r2SCAN+rVV10 predicts that the reaction O-Ta(NtBu)(NEtMe)2* + H2O → O-Ta(NtBu)(NEtMe)(OH)* + HNEtMe (co-reactant's ligand exchange; following O-H* + Ta(NtBu)(NEtMe)3 → O-Ta(NtBu)(NEtMe)2* + HNEtMe; the grafted Ta is bonded to one O of the surface) on (101)-oriented alpha-cristobalite SiO2 with a silanol number of 4.9 OH/nm2 (all single silanols) (simulation box cross-sectional area: 1.63 nm2) (remark: the reference surface relaxed to a lower form) has a Hirshfeld atomic charge q of the N reaction center at the transition state of -0.19 e, a top of the slab's occupied states referenced to vacuum after the step once any gaseous product has left of -5.40 eV, a vacuum-referenced LUMO level of the slab after the step and desorption of any gaseous product of -1.63 eV and a reaction-induced change in the cell's outward surface dipole, with any gaseous byproduct removed, relative to the surface before the step of -0.42 e Å.